{"formula": "interstitial Cl in amorphous InGaZnO4 of low density (5.24 g/cm³)", "case": "Fermi level at the conduction band minimum, against ½Cl2", "xc": "DD-PBE0", "remark": "a learned potential made the glass; not checked against measurements", "site-to-site variation (standard deviation) of ΔHf for the defect with charge -1 [eV]": 0.28}